First-principles data

DFT (r2SCAN) run on K2YBiSe4 (#10) (remark: doubtful) finished: hole eff. mass (directional harmonic avg.) = 0.937 mₑ
DFT (r2SCAN) run on MnZnCl2 (#12) finished: hole eff. mass (directional harmonic avg.) = 0.563 mₑ, highest zone-center phonon frequency of the computed cell = 265.8 cm^-1, maximum spin magnetic moment on a single atom = 4.547 μ_B
DFT-LDA run on Ca2AgGaTe4 (#121) finished: hole eff. mass (directional harmonic avg.) = 1.374 mₑ
PBEsol+SOC run on TiAuGa (F-43m) finished: hole eff. mass (directional harmonic avg.) = 0.979 mₑ
EV93 run on ordered CuIn0.5Al0.5O2 (#12) (remark: doubtful) finished: hole eff. mass (directional harmonic avg.) = 3.277 mₑ
vdW-DF-cx run on TiSiC2 (#186) finished: hole eff. mass (directional harmonic avg.) = 0.644 mₑ
DFT (r2SCAN) run on YTlGeBr6 (#149) finished: hole eff. mass (directional harmonic avg.) = 1.759 mₑ
DFT (r2SCAN) run on YInGaAlAs4 (#6) finished: hole eff. mass (directional harmonic avg.) = 0.794 mₑ
optPBE-vdW run on Sr2Al3Ga5S14 (P1) (remark: doubtful) finished: hole eff. mass (directional harmonic avg.) = 1.169 mₑ
DFT (r2SCAN) run on NaCl2F (#123) finished: hole eff. mass (directional harmonic avg.) = 1.643 mₑ
DFT (PBEsol) run on ordered Sc0.8In0.2N (#71) finished: hole eff. mass (directional harmonic avg.) = 0.465 mₑ, shear modulus (VRH average) = 142.3 GPa, E_Hill = 346.8 GPa, ν_VRH = 0.219, polycrystalline longitudinal sound velocity = 8.638 km s⁻¹
PBEsol+D3(BJ) run on B2NP (#115) finished: hole eff. mass (directional harmonic avg.) = 0.309 mₑ
LAK run on RaIn2Br6 (#146) (remark: doubtful) finished: hole eff. mass (directional harmonic avg.) = 2.861 mₑ
AK13 run on RbLiZnO2 (#12) finished: hole eff. mass (directional harmonic avg.) = 2.224 mₑ
DFT (r2SCAN) run on ordered NaAlSe1.5S0.5 (#1) (remark: doubtful) finished: hole eff. mass (directional harmonic avg.) = 0.657 mₑ
DFT (PBEsol) run on NaIrSSe (#160) finished: hole eff. mass (directional harmonic avg.) = 0.974 mₑ, shear modulus (VRH average) = 25.62 GPa, E_Hill = 68.31 GPa, C11 = 152.1 GPa, C12 = 53.28 GPa
LAK run on Mg2Zn4S3Te3 (#156) finished: hole eff. mass (directional harmonic avg.) = 0.357 mₑ
DFT (PBEsol) run on CaAl2Te4 (#66) finished: hole eff. mass (directional harmonic avg.) = 0.439 mₑ, shear modulus (VRH average) = 16.76 GPa, E_Hill = 42.35 GPa, ν_VRH = 0.263, polycrystalline longitudinal sound velocity = 3.327 km s⁻¹
DFT-LDA run on Ba2SrH3O3Br3 (#146) finished: hole eff. mass (directional harmonic avg.) = 1.212 mₑ, enthalpy of mixing ΔH_mix from the P3m1 end members SrHOBr and BaHOBr = -1.986 meV/atom
DFT (PBEsol) run on RbKZnO2 (I4mm) finished: hole eff. mass (directional harmonic avg.) = 2.128 mₑ, shear modulus (VRH average) = 13.09 GPa, E_Hill = 34.39 GPa, C11 = 40.77 GPa, C12 = 17.77 GPa
DFT-LDA run on Na2LaO6I (#148) finished: hole eff. mass (directional harmonic avg.) = 2.124 mₑ
WC run on ordered K0.5Na0.5TaO3 (#225) (remark: doubtful) finished: hole eff. mass (directional harmonic avg.) = 1.544 mₑ
DFT-LDA run on PtN2O2 (#166) (remark: doubtful: it relaxed to a cell whose proportions differ from the given one's by over 8%) finished: hole eff. mass (directional harmonic avg.) = 4.123 mₑ, C11 = 225.2 GPa, C12 = 61.32 GPa, C13 = 14.82 GPa, C33 = 27.20 GPa
MS1 run on Rb2TiBrCl5 (#107) (remark: doubtful) finished: hole eff. mass (directional harmonic avg.) = 1.488 mₑ